First-principles data

Q: What does r²SCAN give for MoRu3 (Pmm2)?
A: The elastic constant (C44) is 167 GPa, the elastic constant (C55) is 158 GPa and the elastic constant (C66) is 174 GPa.

Task: estimate the HSE result for NiRh2Pt (I-4m2, tetragonal).
Answer: theoretical band gap 0.00 eV

Task: estimate the r²SCAN result for FePt6Zn (P4/mmm, tetragonal) (remark: metallic, and in good metals electrons carry most of the heat).
Answer: bulk over shear modulus 2.89, longitudinal sound speed 4.40 km/s, transverse sound speed 2.14 km/s, mean sound speed 2.40 km/s, Debye temperature 292 K and minimum lattice thermal conductivity 0.80 W/(m K)

Q: What does r²SCAN give for LaAuGa (Pnma, orthorhombic)?
A: The resistivity times mean free path along worst axis is 18.8 ×10⁻¹⁶ Ω m².

Task: estimate the r²SCAN result for Ca2Mg3In2 (C2/m, monoclinic).
Answer: field gradient Vzz (Ca) -0.80 ×10²¹ V/m², field gradient's asymmetry (Ca) 0.16, quadrupole coupling size (Ca) 0.792 MHz, highest NQR line (Ca) 0.169 MHz, field gradient Vzz (In) 10.8 ×10²¹ V/m² and field gradient's asymmetry (In) 0.26

Q: What does r²SCAN give for Cs3CmSb2O6 (P-3m1)?
A: The mean Bader basin volume (Cs) is 34.4 Å³, the mean Bader basin volume (Cm) is 17.5 Å³, the mean Bader basin volume (Sb) is 28.4 Å³ and the mean Bader basin volume (O) is 16.3 Å³.

Q: What does r²SCAN give for Hf2ZrRu3 (P4/mmm, tetragonal)?
A: The resistivity times mean free path along worst axis is 21.7 ×10⁻¹⁶ Ω m².

Task: estimate the r²SCAN result for Ta5WMn4 (P4/mmm) (remark: metallic, and in good metals electrons carry most of the heat).
Answer: bulk over shear modulus 2.33, longitudinal sound speed 5.19 km/s, transverse sound speed 2.71 km/s, mean sound speed 3.03 km/s, Debye temperature 368 K and minimum lattice thermal conductivity 0.98 W/(m K)